First-principles data

With PBEsol, we obtain for the band of the Si-O stretch of O bonded to Mo and Si (mixed with the Mo-O stretch of O bonded to Mo and Si; one mode per cell) at the reacting site before the step O-MoCl3(OH)* + H2O → O-MoCl2(OH)2* + HCl (earlier: MoCl5 binds at O-H and loses Cl as HCl, then H2O replaces the grafted group's Cl with OH, releasing HCl) on α-cristobalite SiO2(101) with 4.9 single silanols per nm² (1.6 nm² cell) (remark: such values missed their lab check in r2SCAN+rVV10) a vibrational frequency in the harmonic approximation of 955 cm⁻¹.